Simulation summary

r2SCAN meta-GGA gives Mg4IrSn (No. 2) a mean Bader charge (Mg) of 1.47 e, a mean Bader charge (Ir) of -3.17 e and a mean Bader charge (Sn) of -2.73 e.
r2SCAN meta-GGA gives Cs2SrMgF6 (No. 123) a volume of 18 Å³/atom.